Crystal  Space group  Case  Method  Remark  Gallium-69 contact hyperfine constant [MHz]  Axial hyperfine coupling constant b of ⁶⁹Ga (with A∥ = a + 2b) [MHz]
zinc-blende GaAs  F-43m  As on Ga's site next to a vacancy of Ga, charge 0, spin 1/2, about C1 symmetry, nucleus: Ga with 4 As at 2.43 to 2.52 Å, 2.43 Å from the atom with the most spin  r2SCAN on HSE06 geometries  probably depends on the cell's size; the isotropic part lacks core polarization; in a test radical the isotropic part was over 25% off the all-electron value  -35.7  4.40